Calculations on Ti on Al's site next to interstitial H in wurtzite AlN [P63mc] (charge -1, spin 1/2, about Cs symmetry, nucleus: Al with 4 N at 1.85 to 1.91 Å, 3.22 Å from the atom with the most spin) with PBEsol on HSE06 geometries yield a quadrupole coupling eQVzz/h of ²⁷Al of -3.99 MHz and a net spin on the atom (in its Voronoi cell) of 0.009 electrons.
Calculations on the Y-Y pair (Y_Al–Y_Al) in α-aluminum(III) oxide (charge -1, spin 1/2, about C1 symmetry, nucleus: Al with 6 O at 1.81 to 1.99 Å, 4.73 Å from the atom with the most spin) with PBEsol on HSE06 geometries yield a quadrupole coupling eQVzz/h of ²⁷Al of -4.58 MHz and a net spin on the atom (in its Voronoi cell) of 0.010 electrons.